DFT results

Formula; System; Functional; Remark; Result
reaction Mo(N(CH3)2)4* → Mo(N(CH3)2)3* + N(CH3)2* on Si-terminated tetragonal MoSi2(112) precovered with 3.6 N(CH3)2 per nm²; in-plane cell area 1.65 nm²; harmonic transition-state theory on RPBE//rev-vdW-DF2; "DFT didn't follow the whole path; may be too fast, as any rise to the separated fragments isn't counted"; log₁₀ of the reaction probability per gas-surface collision at 300 °C, without blocking by the layer -77.0
ZnTe (zinc telluride); C dopant on a Te site; DFT-HSE06; a further charge may be stable; "most positive stable charge 0.00 e; lowest stable charge state -2 e"
silicon dangling bond back-bonded to three oxygen atoms near the interface of SiO2 with Si0.75Ge0.25(001) coherently strained to Si; 3.6 Å into the amorphous SiO2 from interface 2, total charge 0, reaction: Si-H + H2O → Si-OH + H2; HSE06 + transition-state theory with a kT/h prefactor; "one path at one site in one model; an end point may not be fully relaxed; the path dips below its start; not checked against measurements"; "log10 kf (kf in s⁻¹, ZPE-corrected) at 125 °C -4.8; log10 kf (kf in s⁻¹, ZPE-corrected) at 400 °C 2.7"
amorphous ternary oxide containing indium and gallium in a mole ratio of 1 to 1; "Ga atom (neighbours O at 1.83, 1.87, 1.88, 1.98 and 2.22 Å; nearest metal Ga at 3.09 Å), defect-free, melt-quenched sample 2"; r2SCAN ΔSCF; "not checked against measurements; a learned potential made the glass"; Ga 2p XPS binding energy shift vs. the mean over Ga atoms in the defect-free film -0.14 eV
amorphous-phase InGaZnO4; In atom (bonded to 5 O at 2.06 to 2.27 Å), defect-free, melt-quenched sample 6; HSE06 on r2SCAN geometries; "such values missed their lab check, which had only other elements; a learned potential made the glass"; nuclear quadrupole interaction constant C_Q(¹¹⁵In) -189 MHz
reaction Ru(acac)2(CO)2* → Ru(acac)2(CO)* + CO* on Ru(0001) precovered with 7.5 H per nm²; 1.59 nm² cell, acac: acetylacetonate; harmonic transition-state theory on rev-vdW-DF2; "this method missed its lab check on clean surfaces' barriers; any barrier to entering the layer is left out; may be too fast, as any rise to the separated fragments isn't counted"; log₁₀ of the reaction probability per gas-surface collision at 300 °C, without blocking by the layer 0.0
dissociation of adsorbed CH2N into CH2* and N* on Al-terminated Al3Ti(110); -; harmonic transition-state theory on optB88-vdW//rev-vdW-DF2; the same calculation in rev-vdW-DF2 missed its lab check on barriers; "log10 of the forward rate constant in s⁻¹ at 200 °C 2.2; log10 of the forward rate constant in s⁻¹ at 300 °C 4.1; log10 of the forward rate constant in s⁻¹ at 400 °C 5.5; log10 of the reverse reaction rate per site in s⁻¹ at unit coverages and 300 °C 0.0"
the gas-phase reaction Zn(acac)2(PMe3) → Zn(acac)2 + PMe3; acac: acetylacetonato; PBE0-D3(BJ); not checked against measurements; "reaction enthalpy for bond cleavage at 298 K 43.5 kJ mol⁻¹; entropy change of the reaction at 298 K and 1 bar 133 J/(mol K)"